Calculated properties

Formula & Space group & Functional & Remark & Result \\
\hline
Bi5As4Te & Immm & r2SCAN & - & density of states within about 0.2 eV of the Fermi energy 0.365 states/eV per atom \\
tetragonal UGeO$_{4}$ & I4$_{1}$/amd & HSE06 & doubtful & calculated bandgap 2.4 eV \\